Calculations on the gas-phase reaction TiCl3(Me-amd) → TiCl3 + Me-amd (Me-amd: N,N'-dimethylacetamidinato) with a collision-limit estimate on CCSD(T)//PBE0-D3(BJ) (remark: not checked against measurements; the program warned about an electronic state) yield a log10 of an upper bound on the high-pressure rate constant in s⁻¹ at 200 °C of -21.0, a log10 of an upper bound on the high-pressure rate constant in s⁻¹ at 300 °C of -14.0 and a log10 of an upper bound on the high-pressure rate constant in s⁻¹ at 400 °C of -9.1.

With a collision-limit estimate on PBE0-D3(BJ), we obtain for the gas-phase reaction Pd(PF3)3 → Pd(PF3)2 + PF3 (remark: not checked against measurements) a log10 of an upper bound on the high-pressure rate constant in s⁻¹ at 200 °C of 7.5, a log10 of an upper bound on the high-pressure rate constant in s⁻¹ at 300 °C of 9.5 and a log10 of an upper bound on the high-pressure rate constant in s⁻¹ at 400 °C of 10.9.

Calculations on the gas-phase reaction Ir(Me-amd)3 → Ir(Me-amd)2 + Me-amd (Me-amd: N,N'-dimethylacetamidinato) with a collision-limit estimate on ωB97M-V//PBE0-D3(BJ) (remark: not checked against measurements) yield a log10 of an upper bound on the high-pressure rate constant in s⁻¹ at 400 °C of -0.5.

Calculations on the gas-phase reaction TaCl5(PH3) → TaCl5 + PH3 with a collision-limit estimate on ωB97M(2)//PBE0-D3(BJ) (remark: not checked against measurements) yield a log10 of an upper bound on the high-pressure rate constant in s⁻¹ at 200 °C of 9.9, a log10 of an upper bound on the high-pressure rate constant in s⁻¹ at 300 °C of 11.1 and a log10 of an upper bound on the high-pressure rate constant in s⁻¹ at 400 °C of 12.0.

Calculations on the gas-phase reaction Ga(guan) → Ga + guan (guan: N,N'-diisopropyl-2-dimethylamidoguanidinato) with a collision-limit estimate on CCSD(T)//PBE0-D3(BJ) (remark: not checked against measurements; the program warned about an electronic state) yield a log10 of an upper bound on the high-pressure rate constant in s⁻¹ at 200 °C of -23.1, a log10 of an upper bound on the high-pressure rate constant in s⁻¹ at 300 °C of -16.0 and a log10 of an upper bound on the high-pressure rate constant in s⁻¹ at 400 °C of -11.1.

Calculations on the gas-phase reaction NbCl5(NMe3) → NbCl5 + NMe3 with a collision-limit estimate on ωB97M(2)//PBE0-D3(BJ) (remark: not checked against measurements) yield a log10 of an upper bound on the high-pressure rate constant in s⁻¹ at 200 °C of 6.9, a log10 of an upper bound on the high-pressure rate constant in s⁻¹ at 300 °C of 8.8 and a log10 of an upper bound on the high-pressure rate constant in s⁻¹ at 400 °C of 10.1.

Calculations on the gas-phase reaction Rh(C5Me5)(chd) → Rh(chd) + C5Me5 (chd: 1,3-cyclohexadiene) with a collision-limit estimate on r²SCAN-D4//PBE0-D3(BJ) (remark: not checked against measurements; a structure keeps a stray imaginary mode) yield a log10 of an upper bound on the high-pressure rate constant in s⁻¹ at 200 °C of -26.2, a log10 of an upper bound on the high-pressure rate constant in s⁻¹ at 300 °C of -18.0 and a log10 of an upper bound on the high-pressure rate constant in s⁻¹ at 400 °C of -12.2.

Calculations on the gas-phase reaction Hf(CF3)(OMe)3 → Hf(OMe)3 + CF3 with a collision-limit estimate on CCSD(T)//PBE0-D3(BJ) (remark: not checked against measurements) yield a log10 of an upper bound on the high-pressure rate constant in s⁻¹ at 200 °C of -17.1, a log10 of an upper bound on the high-pressure rate constant in s⁻¹ at 300 °C of -10.6 and a log10 of an upper bound on the high-pressure rate constant in s⁻¹ at 400 °C of -6.1.

With a collision-limit estimate on r²SCAN-D4//PBE0-D3(BJ), we obtain for the gas-phase reaction Hf(NMe2)(OMe)3 → Hf(NMe2)(OMe)2 + OMe (remark: not checked against measurements) a log10 of an upper bound on the high-pressure rate constant in s⁻¹ at 300 °C of -23.5.

Calculations on the gas-phase reaction CuH → Cu + H with a collision-limit estimate on CCSD(T)//PBE0-D3(BJ) (remark: not checked against measurements; the program warned about an electronic state) yield a log10 of an upper bound on the high-pressure rate constant in s⁻¹ at 200 °C of -15.5, a log10 of an upper bound on the high-pressure rate constant in s⁻¹ at 300 °C of -10.2 and a log10 of an upper bound on the high-pressure rate constant in s⁻¹ at 400 °C of -6.4.

Calculations on the gas-phase reaction Fe(C6H6)(dmbd) → Fe(C6H6) + dmbd (dmbd: 2,3-dimethylbutadiene) with a collision-limit estimate on CCSD(T)//PBE0-D3(BJ) (remark: not checked against measurements; a large T1 diagnostic; the program warned about an electronic state) yield a log10 of an upper bound on the high-pressure rate constant in s⁻¹ at 200 °C of -12.9, a log10 of an upper bound on the high-pressure rate constant in s⁻¹ at 300 °C of -7.2 and a log10 of an upper bound on the high-pressure rate constant in s⁻¹ at 400 °C of -3.2.

Calculations on the gas-phase reaction ZrCpCl3 → ZrCpCl2 + Cl with a collision-limit estimate on ωB97M(2)//PBE0-D3(BJ) (remark: not checked against measurements) yield a log10 of an upper bound on the high-pressure rate constant in s⁻¹ at 200 °C of -33.8, a log10 of an upper bound on the high-pressure rate constant in s⁻¹ at 300 °C of -25.0 and a log10 of an upper bound on the high-pressure rate constant in s⁻¹ at 400 °C of -18.8.

Calculations on the gas-phase reaction TaF5(AsH3) → TaF5 + AsH3 with a collision-limit estimate on ωB97M(2)//PBE0-D3(BJ) (remark: not checked against measurements) yield a log10 of an upper bound on the high-pressure rate constant in s⁻¹ at 200 °C of 11.7 and a log10 of an upper bound on the high-pressure rate constant in s⁻¹ at 300 °C of 12.6.

With a collision-limit estimate on ωB97M-V//PBE0-D3(BJ), we obtain for the gas-phase reaction Hf(NMe2)3(acac) → Hf(NMe2)2(acac) + NMe2 (acac: acetylacetonato) (remark: not checked against measurements) a log10 of an upper bound on the high-pressure rate constant in s⁻¹ at 200 °C of -14.0, a log10 of an upper bound on the high-pressure rate constant in s⁻¹ at 300 °C of -8.0 and a log10 of an upper bound on the high-pressure rate constant in s⁻¹ at 400 °C of -3.8.

Calculations on the gas-phase reaction WMeF5 → WF5 + Me with a collision-limit estimate on CCSD(T)//PBE0-D3(BJ) (remark: not checked against measurements) yield a log10 of an upper bound on the high-pressure rate constant in s⁻¹ at 200 °C of -2.8 and a log10 of an upper bound on the high-pressure rate constant in s⁻¹ at 300 °C of 0.9.

With a collision-limit estimate on r²SCAN-D4//PBE0-D3(BJ), we obtain for the gas-phase reaction [InMe2(OtBu)]2 → 2 InMe2(OtBu) (remark: not checked against measurements) a log10 of an upper bound on the high-pressure rate constant in s⁻¹ at 200 °C of -3.4, a log10 of an upper bound on the high-pressure rate constant in s⁻¹ at 300 °C of 0.7 and a log10 of an upper bound on the high-pressure rate constant in s⁻¹ at 400 °C of 3.6.